Computed values

| Crystal | Space group | Theory | Remark | Result |
|---|---|---|---|---|
| film of corundum-type Mg4Nb2O9(0001) on pyrite-type ruthenium ditelluride (111) | - | r²SCAN+rVV10 with HSE06 band edges | - | valence-band edge of Mg4Nb2O9 above that of RuTe2 -1.47 eV; conduction-band edge of Mg4Nb2O9 above that of RuTe2 3.08 eV |
| orthorhombic magnesium germanium nitride (100)/tetragonal digallium pentatelluride (100) | - | r²SCAN+rVV10 | - | work of separation per unit area 0.581 J m⁻²; shortest nearest-neighbour distance across the interface 2.01 angstrom; interface dipole (ID) -0.131 eV |
| Cmcm ScSi(010) on P21/m PbTi3O7(100) | - | r²SCAN+rVV10 | - | shortest nearest-neighbour distance across the interface 1.99 angstrom; interface dipole (ID) -0.318 eV |
| 1L-WSi2N4/1L-MoTeSe | - | HSE06 with r²SCAN's spin-orbit shift | - | theoretical band gap of MoTeSe 1.59 eV; theoretical band gap of WSi2N4 2.73 eV |
| film of α-SrTa2O6(001) on rock-salt sodium iodide (110) | - | r²SCAN+rVV10 with HSE06 band edges | - | valence-band edge of SrTa2O6 above that of NaI -2.09 eV; conduction-band edge of SrTa2O6 above that of NaI -1.75 eV |
| cubic ruthenium aluminide (110)/tetragonal germanium dioxide (110), fit 3 | - | r²SCAN+rVV10 | - | shortest nearest-neighbour distance across the interface 1.99 angstrom; interface dipole (ID) -1.64 eV |
| X1-La2SiO5(10-1)/pyrochlore gadolinium titanate (110) | - | r²SCAN+rVV10 | - | work of separation per unit area 1.20 J m⁻²; shortest nearest-neighbour distance across the interface 1.94 angstrom; interface dipole (ID) -0.330 eV |
| hexagonal perovskite Ba5Nb4O15(0001) with a fcc aluminum(111) overlayer | - | r²SCAN+rVV10 with HSE06 band edges | this method failed a lab check: a barrier's change between two metals on one substrate | Φ_Bn 0.508 eV; Φ_Bp 3.59 eV |
| tetragonal Cu5Ag4 | I4/mmm, no. 139 | DFT-r2SCAN | - | theoretical density 9.84 g/cm³; energy relative to competing phases 47 meV/atom; cohesion energy 3.39 eV per atom; DOS at the Fermi level 0.29 per eV per atom |
| perovskite calcium stannate (001)/tetragonal tin dioxide (100) | - | r²SCAN+rVV10 | - | work of separation per unit area 2.22 J m⁻²; shortest nearest-neighbour distance across the interface 2.03 angstrom; interface dipole (ID) -2.11 eV |
| Hf-terminated strontium hafnate (101) (orthorhombic perovskite type) with an iridium(001) overlayer | - | r²SCAN+rVV10 | this method failed a lab check: a work of adhesion's change between two substrates | interface separation energy 1.97 J m⁻²; min(W_sep, 2γ_metal) 1.97 J m⁻²; angle of contact 116 degrees |
| amorphous Si0.5Ti0.5O1.71N0.19 on 4H-SiC | - | dielectric-dependent PBE0 | a learned potential made the glass | theoretical electronic band gap of the insulating layer 5.58 eV |
| chalcopyrite MgSiAs2 | - | DFT-HSE06 | - | assured hole density-of-states effective mass (HSE06) 0.36 mₑ |
| fcc silver(100)/cubic calcium sulfide (100) | - | r²SCAN+rVV10 | - | shortest nearest-neighbour distance across the interface 2.73 angstrom; interface dipole (ID) 1.25 eV |
| trigonal lanthanum oxide (01-11) with a hexagonal molybdenum monocarbide (10-10) overlayer, fit 3 | - | r²SCAN+rVV10 with HSE06 band edges | this method failed a lab check: a barrier's change between two metals on one substrate | Φ_Bn 2.88 eV; Φ_Bp 2.39 eV |
| R-3c PrAlO3(11-20) on Pm-3m SrTiO3(110), fit 2 | - | r²SCAN+rVV10 with HSE06 band edges | 4f levels left out | valence-band edge of PrAlO3 above that of SrTiO3 -0.198 eV; conduction-band edge of PrAlO3 above that of SrTiO3 1.91 eV |
| rhombohedral Mn5Ni8Sn3 | R-3m, no. 166 | DFT-r2SCAN | - | theoretical bandgap 0.0 eV |
| P63/mmc MoS2(0001) on R-3m Ba3As2O8(0001) | - | r²SCAN+rVV10 with HSE06 band edges | - | valence-band edge of MoS2 above that of Ba3As2O8 0.279 eV; conduction-band edge of MoS2 above that of Ba3As2O8 -4.54 eV |
| rhombohedral Y5Zr3N8 | R-3m, no. 166 | DFT-r2SCAN | - | negative of the reaction energy with solid Cu 0.00 eV per Cu atom; mass of Cu taken up in step 1 relative to initial sample mass 0.0 % |
| Pm-3m ScPt(110) on P-3m1 Sm2O2S(0001), fit 2 | - | r²SCAN+rVV10 | this method failed a lab check: work of separation | work of separation per unit area 1.73 J m⁻² |
| I41/amd ScVO4(101) on F-43m AlP(110) | - | r²SCAN+rVV10 | - | work of separation per unit area 1.02 J m⁻²; shortest nearest-neighbour distance across the interface 1.85 angstrom; interface dipole (ID) -1.58 eV |
| Er3Si5/zinc telluride (001) | - | DFT-r2SCAN | - | interface energy E_int 0.188 J m⁻² |
| Fm-3m Co2MnGe(111) on Fm-3m Cu(111), fit 2 | - | r²SCAN+rVV10 | - | work of separation per unit area 3.50 J m⁻²; shortest nearest-neighbour distance across the interface 2.28 angstrom; work function of Co2MnGe minus that of Cu -1.19 eV |
| F-43m GaAs(100) on C2/m Al2O3(100) | - | r²SCAN+rVV10 | - | work of separation per unit area 0.507 J m⁻²; shortest nearest-neighbour distance across the interface 2.12 angstrom; interface dipole (ID) 0.988 eV |
| 413 MAX phase AlTi4N3(0001)/fcc copper(111) | - | r²SCAN+rVV10 | - | work of separation per unit area 4.40 J m⁻²; shortest nearest-neighbour distance across the interface 2.47 angstrom; work function of AlTi4N3 minus that of Cu -0.00703 eV |
| Al0.1875Ga0.8125Sb/InAs0.8125Sb0.1875 on InAs(110) | - | HSE06 with spin–orbit coupling | - | conduction-band edge of InAs0.8125Sb0.1875 above that of Al0.1875Ga0.8125Sb -1.00 eV; valence-band edge of Al0.1875Ga0.8125Sb above that of InAs0.8125Sb0.1875 0.310 eV; theoretical band gap of Al0.1875Ga0.8125Sb 0.826 eV; theoretical band gap of InAs0.8125Sb0.1875 0.136 eV |
| film of trigonal tin disulfide (0001) on cubic gallium nitride (111)A | - | r²SCAN+rVV10 with HSE06 band edges | - | valence-band edge of SnS2 above that of GaN 0.750 eV; conduction-band edge of SnS2 above that of GaN 0.0292 eV |
| Bi3Ta on amorphous ZrO2 | - | DFT-r2SCAN | a learned potential made the glass; this method failed a lab check: effective work function on HfO₂ | gate electrode EWF 4.16 eV |
| film of zinc-blende aluminum antimonide (110) on rock-salt magnesium oxide (100), fit 2 | - | r²SCAN+rVV10 with HSE06 band edges | - | valence-band edge of AlSb above that of MgO 3.08 eV; conduction-band edge of AlSb above that of MgO -2.06 eV |
| β-Al1.25In0.5Ga0.25O3/β-(Al0.25Ga0.75)2O3 heterojunction, strained to β-Ga2O3 (−201) | - | a dielectric-dependent hybrid with spin–orbit coupling | this method failed a lab check: barrier for holes | valence-band edge of β-Al1.25In0.5Ga0.25O3 above that of β-(Al0.25Ga0.75)2O3 0.112 eV |
| P63/mmc Lu(0001) on Fd-3m Si(111), fit 2 | - | r²SCAN+rVV10 with HSE06 band edges | this method failed a lab check: a barrier's change between two metals on one substrate | Φ_Bn 0.367 eV; Φ_Bp 0.749 eV |
| Ag(111) on HfO2(−111) (baddeleyite structure) | - | r²SCAN+rVV10 | this method failed a lab check: a work of adhesion's change between two substrates | interface separation energy 0.750 J m⁻²; min(W_sep, 2γ_metal) 0.752 J m⁻²; angle of contact 113 degrees |